Computed values

HfO$_{2}$(001) (monoclinic, clean surface), surface O atom (bonded to 2 Hf, and to Si of the adsorbate; 0.1 Å above the adsorbate-free surface's top heavy atom) beside reacted SiHMe3 (split into C3H9Si (on Hf and O) and H (on Hf)), coverage 0.95 per nm²
functional: r2SCAN+rVV10
remark: the surface is metastable, as it has a lower form; other products may be lower
min. O-Hf bond distance: 2.07 Å
d$_{max}$(O–Hf): 2.28 Å
d(O–Si_ads): 1.68 Å